Calculations on Sr6CuNi4O15 (strontium copper nickel oxide) (C2, #5) with DFT-r2SCAN yield a magnetization M of 0.00 μ_B/atom.

Calculations on Ag4Zn4Sn3O12 (silver zinc tin oxide) (R3m, #160) with DFT-r2SCAN yield a magnetization M of 0.00 μ_B/atom.

With r²SCAN+rVV10, we obtain for thorium oxycarbonate (ThO(CO3)) (Pmma, #51) a magnetization M of 0.00 μ_B/atom.

Calculations on CsCa2Cl5 (Cmmm) with r²SCAN+rVV10 yield a magnetization M of 0.00 μ_B/atom.

With DFT-r2SCAN, we obtain for AgTi2O5 (silver titanium oxide) (Cmcm, #63) a magnetization M of 0.00 μ_B/atom.

Calculations on Dy2ScSi2 (dysprosium scandium silicide) (P4/mbm, #127) with DFT-r2SCAN (remark: 4f moments left out) yield a magnetization M of 0.12 μ_B/atom.

With r²SCAN+rVV10, we obtain for NaAlS2 (sodium aluminum sulfide) (P-4m2, #115) a magnetization M of 0.00 μ_B/atom.

Calculations on AcNiIrInGa (P4/nmm) with DFT-r2SCAN yield a magnetization M of 0.00 μ_B/atom.

With r²SCANh, we obtain for Sr7PtSn8O24 (P4mm) a magnetization M of 0.00 μ_B/atom.

With r²SCAN+U+rVV10, we obtain for KNi2CoO4 (potassium nickel cobalt oxide) (Cmmm, #65) a magnetization M of 0.00 μ_B/atom.

With HSE06+D3, we obtain for silicon ditelluride (SiTe2) (P21/c, #14) a magnetization M of 0.00 μ_B/atom.

Calculations on AgPd7O12 (silver palladium oxide) (P2/m, #10) with DFT-r2SCAN (remark: the magnetic order is undecided) yield a magnetization M of 0.03 μ_B/atom.

With r²SCAN+rVV10, we obtain for NaLi2Ti4Nb4Ga9 (P4/nmm, #129) a magnetization M of 0.00 μ_B/atom.

With r²SCAN+rVV10, we obtain for NaSnN (sodium tin nitride) (P3m1, #156) a magnetization M of 0.00 μ_B/atom.

Calculations on Ba2SnS4 (barium tin sulfide) (P21/c, #14) with r²SCAN+rVV10 yield a magnetization M of 0.00 μ_B/atom.

With DFT-r2SCAN, we obtain for Ta48PdSi15 (tantalum palladium silicide) (P1, #1) a magnetization M of 0.00 μ_B/atom.

With DFT-r2SCAN, we obtain for La4CuSb4 (lanthanum copper antimonide) (P-4m2, #115) a magnetization M of 0.00 μ_B/atom.

Calculations on Rb4Dy3BiO8 (rubidium dysprosium bismuth oxide) (P63/mmc, #194) with DFT-HSE06 (remark: 4f moments left out) yield a magnetization M of 0.00 μ_B/atom.

Calculations on Al2GeTe2 (P3m1) with r²SCAN+rVV10 yield a magnetization M of 0.00 μ_B/atom.

Calculations on Cu15Se8 (copper selenide) (Pmn21, #31) with DFT-r2SCAN yield a magnetization M of 0.00 μ_B/atom.

Calculations on Mn2Al3Si2 (manganese aluminum silicide) (Cm, #8) with DFT-r2SCAN yield a magnetization M of 0.00 μ_B/atom.

Calculations on alpha-quartz GeO2 (P3121) with DFT-HSE06 yield a magnetization M of 0.00 μ_B/atom.

Calculations on CsHf2GeTe2 (P63/mmc, #194) with r²SCAN+rVV10 yield a magnetization M of 0.00 μ_B/atom.

With DFT-r2SCAN, we obtain for TaVN2 (P-6m2) a magnetization M of 0.00 μ_B/atom.

With DFT-r2SCAN, we obtain for ScZr2N3 (P63mc) a magnetization M of 0.00 μ_B/atom.

With r²SCAN+rVV10, we obtain for LiHg2Cd8MoS12 (P1, #1) (remark: the magnetic order is undecided) a magnetization M of 0.12 μ_B/atom.

With DFT-r2SCAN, we obtain for ditantalum silicide (Ta2Si) (I4/mcm, #140) a magnetization M of 0.00 μ_B/atom.

Calculations on CsBa3I6 (P21/m) with r²SCAN+rVV10 yield a magnetization M of 0.00 μ_B/atom.

Calculations on RbBaZrNbO6 (P4/nmm, #129) with DFT-r2SCAN yield a magnetization M of 0.00 μ_B/atom.

Calculations on BaBiInS4 (barium bismuth indium sulfide) (Pnma, #62) with r²SCAN+rVV10 yield a magnetization M of 0.00 μ_B/atom.

With DFT-r2SCAN, we obtain for La17ZrZn17AlSi18 (Pmm2, #25) a magnetization M of 0.00 μ_B/atom.

With DFT-r2SCAN, we obtain for wurtzite magnesium monosulfide a magnetization M of 0.00 μ_B/atom.